Simulation summary

## Ba3Zr2O7 (I4/mmm), interstitial B
r²SCAN results
change of the cell's net moment with one B atom added: 1 μB